Computed values

- SrFeF₅ (C2/c): r2SCAN+U shear modulus G 25.6 GPa, Young's modulus of elasticity 68.4 GPa, Poisson's ratio (μ) 0.33, ρ_calc 3.52 g cm⁻³, bulk modulus B 68.1 GPa, elastic anisotropy index Aᵁ 7.2
- FeNi5Pd2 (I4/mmm): r²SCAN bare intraband plasma frequency ħω_p 5.92 eV, minimum Drude plasma frequency over polarization directions 5.39 eV, localised surface plasmon Q factor (−ε1/ε2) for 633 nm light 0.80, solar absorptance of an opaque sample 27 %, luminous transmittance of a 10 nm thick film 20 %, spectral width of the indefinite-permittivity range 0.00 eV
- Mg₂RhIrO₆ (R3): r²SCAN d ln M/d ln V 0.05, bulk modulus B 206 GPa
- CaCrFeP₂ (I-4m2): r²SCAN average volume per atom 16.5 A^3/atom
- ThNH (F-43m): r²SCAN E_above_hull 0.0 meV/atom, crystal binding energy relative to isolated atoms 5.82 eV per atom, ρ_calc 9.36 g cm⁻³, E_form (SOC) -1.466 eV per atom
- Sr₂Au₄In₃Ga (P-4m2): r²SCAN ε2 at 0.5 eV excluding the intraband (Drude) term 103, ε2 at 0.75 eV excluding the intraband (Drude) term 45, ε2 at 1 eV excluding the intraband (Drude) term 34, ε2 at 1.25 eV excluding the intraband (Drude) term 28, ε2 at 1.5 eV excluding the intraband (Drude) term 28, ε2 at 2 eV excluding the intraband (Drude) term 14
- MgAgIn (P-62m): r²SCAN zz component of the Mg electric-field-gradient tensor in its principal axis system -0.42 ×10²¹ V/m², asymmetry parameter η of the Mg EFG tensor 0.83, magnitude of the Mg quadrupole coupling constant 2.03 MHz, highest Mg NQR frequency 0.552 MHz, zz component of the In electric-field-gradient tensor in its principal axis system 6.05 ×10²¹ V/m², asymmetry parameter η of the In EFG tensor 0.43
- Cs3Rb2CuSb2 (R-3m): HSE06 calculated electronic band gap 1.38 eV